Compound	Symmetry	Functional	ΔHf [eV per atom]
Tl2VO3	Cmc21	r2SCAN+U	-1.61